DFT results

Task: estimate the optB88-vdW//rev-vdW-DF2 result for CH$_3$CH$_2$CH on Ir(211) (remark: the same calculation in rev-vdW-DF2 missed its lab check).
Answer: formation energy (reference species: CH$_4$(g), H$_2$(g)) 1.05 eV

Q: What does r2SCAN+rVV10//rev-vdW-DF2 give for Me-amd adsorbed on Al-terminated θ-CuAl2(001) (Me-amd: N,N'-dimethylacetamidinate) (remark: the same calculation in rev-vdW-DF2 missed its lab check)?
A: The formation energy taking CH$_4$(g), NH$_3$(g) and H$_2$(g) as reference states is 2.89 eV.

Q: What does DD-PBE0 give for the chlorine-on-oxygen substitutional defect in amorphous indium-gallium-zinc oxide (In:Ga:Zn molar ratio of 1:2:1) (host O site with Zn/In/Ga/In neighbours originally at 1.99/2.16/2.18/2.23 Å, E$_F$ at CB minimum, w.r.t. ½Cl$_2$ and ½O$_2$) (remark: a learned potential made the glass; not checked against measurements; one site in one model)?
A: The energy of formation for charge state +1 is 2.40 eV.

Q: What does r2SCAN+rVV10//rev-vdW-DF2 give for CH$_3$CH$_2$O/Ru(0001) with 1.3 preadsorbed C6H5C2H5 per nm² (1.59 nm² cell, PhEt: ethylbenzene) (remark: the same calculation in rev-vdW-DF2 missed its lab check on clean surfaces)?
A: The formation energy taking CH$_4$(g), H$_2$O(g) and H$_2$(g) as reference states is 0.94 eV.